1. CdSiN2 (I-42d), +2.4% biaxial strain in the (001) plane, other dimensions held: LDA (remark: without LO-TO splitting) highest-frequency Γ mode without LO–TO splitting 865 1/cm
2. GeBiSe3 (R-3), at the lattice parameters of SiBiSe3: rev-vdW-DF2 (remark: without LO-TO splitting) highest-frequency Γ mode without LO–TO splitting 299 1/cm
3. BiSCl (P3m1): SevenNet-0+D3(BJ) (machine-learned potential) (remark: without LO-TO splitting) highest-frequency Γ mode without LO–TO splitting 253 1/cm
4. CdHg6Te7 (R3m), at the lattice parameters of MgHg6Te7: GGA-PBEsol (remark: without LO-TO splitting) highest-frequency Γ mode without LO–TO splitting 150 1/cm
5. Ag3Cd2BiO6 (C2/m): MACE-MPA-0 (machine-learned potential) (remark: without LO-TO splitting) highest-frequency Γ mode without LO–TO splitting 521 1/cm
6. Cd3SSe2 (P3m1): GGA-PBEsol (remark: without LO-TO splitting) highest-frequency Γ mode without LO–TO splitting 286 1/cm
7. Lu3ScC2F4 (Cm): r²SCAN (remark: without LO-TO splitting) highest-frequency Γ mode without LO–TO splitting 637 1/cm
8. Mo3Cu2 (I4/mmm): HSE (remark: without LO-TO splitting) highest-frequency Γ mode without LO–TO splitting 261 1/cm
9. Fe2BiSbO8 (Immm), ε_[100] = +0.8%, uniaxial: SevenNet-0 (machine-learned potential) (remark: without LO-TO splitting) highest-frequency Γ mode without LO–TO splitting 646 1/cm
10. Sc2RuPt (P4/mmm): AM05 (remark: without LO-TO splitting) highest-frequency Γ mode without LO–TO splitting 336 1/cm
11. Sr4Se3Te (I4/mmm), at the lattice parameters of Ba4Se3Te: r²SCAN (remark: without LO-TO splitting) highest-frequency Γ mode without LO–TO splitting 116 1/cm
12. eta-AuSn4 (Ccce), +1.6% uniaxial strain along [001]: GGA-PBEsol (remark: without LO-TO splitting) highest-frequency Γ mode without LO–TO splitting 139 1/cm
13. SrCaS2 (R-3m): PET-OMat-S (machine-learned potential) (remark: without LO-TO splitting) highest-frequency Γ mode without LO–TO splitting 255 1/cm
14. Al2Sn2Se3S (Fmm2), ε_[010] = -4.5%, uniaxial: PET-OMat-S (machine-learned potential) (remark: without LO-TO splitting) highest-frequency Γ mode without LO–TO splitting 425 1/cm
15. Al4PAs3 (P3m1): r²SCAN (remark: without LO-TO splitting) highest-frequency Γ mode without LO–TO splitting 438 1/cm
16. MoO2I2 (C2/c): r²SCAN+rVV10 (remark: without LO-TO splitting) highest-frequency Γ mode without LO–TO splitting 815 1/cm